Calculated properties

A Cl atom (bonded to Hf) of intact adsorbed HfCl4 on clean W(110) (at a coverage of 0.88/nm²) was studied in r2SCAN+rVV10, where its r(Cl-Hf) equals 2.34 Å and its vertical distance above the highest heavy atom of the adsorbate-free surface equals 4.0 Å.